Calculated properties

gas-phase reaction GeMe3(acac) → GeMe3 + acac, acac: acetylacetonato; PBE0-D3(BJ); shortest Ge-O distance to the leaving ligand in the reactant: 1.851 Å; longest Ge-O distance to the leaving ligand in the reactant: 2.736 Å; total Wiberg-Mayer bond order to the leaving ligand: 0.68; relaxed force constant of the bond that breaks: 233 N/m; Bader charge on the leaving ligand in the reactant: -0.73 e; electronic dissociation energy to unrelaxed fragments: 399 kJ/mol